Simulation summary

Compound & System & Method & Remark & Charge state with minimum formation energy at the GaN VBM [e] & Equilibrium charge state with E$_{F}$ at the conduction band edge of GaN [e] \\
\hline
nitrogen vacancy near the Al$_{2}$SiO$_{5}$/GaN(0001) interface & depth 1.5 Å in GaN, interface 1 = Ga-polar (0001) GaN meeting Al$_{2}$SiO$_{5}$, 4 Ga nearest neighbours & HISS & one site in one model; shallow levels aren't counted; the defect moves or rebonds away from this site; includes a wider rearrangement of the stack & 3 & -1 \\
Ga dangling bond (backed by three N) with added SH near the interface of HfO2 on GaN(0001) & Ga-face GaN(0001)/HfO$_{2}$, interface no. 1, 0.7 Å on the GaN side & HISS & one site in one model; shallow levels aren't counted; a lower structure may be missing; the passivant also bonds to other atoms; its depth differs with its charge & 2 & 0.00 \\